{"formula": "Zn3In3AsP2Te3", "sg": "Cm, No. 8", "xc": "HSE06", "ΔHf [eV per atom]": -0.47}
{"formula": "Ti2FeIr2PdAl2", "sg": "P-4m2, No. 115", "xc": "optB88-vdW", "remark": "doubtful: it includes the strain energy of another functional's geometry", "ΔHf [eV per atom]": -0.85}